Calculated properties

Calculations on Na2PdAs2 in Cmcm, orthorhombic with HSE06 yield a computed band gap of 0.88 eV.